Computed values

Compound	Space group	Functional	Lightness in the CIE L*a*b* color space	a* value	CIELAB yellow-blue coordinate b*	C* value in CIELAB color space
monoclinic V6C5	C2/m	r²SCAN	78	1	6	7
Ti2CSe	P63/mmc	r²SCAN	70	2	11	11
YRuGa3	Pm-3m	r²SCAN	78	-2	3	4
La4ScMg	P4/mmm	r²SCAN	85	0.00	-1	1
Mg3InTe4	I-42m	r²SCAN+rVV10	55	-2	-3	4
Ru2CrSb	Fm-3m	r²SCAN	78	1	1	1
CaAg2Sn	Pmmn	r²SCAN	84	2	2	3
Y2TaRu5Si2	P4/mbm	r²SCAN	76	-3	0.00	3
Ni6CuGa5	Cmmm	r²SCAN	73	2	6	7
Zr4As3	I-43d	r²SCAN	76	1	12	12
CaLaCu3	Cmcm	r²SCAN	82	6	14	15
Ca2ScAlO	P4/mmm	r²SCAN	77	1	6	7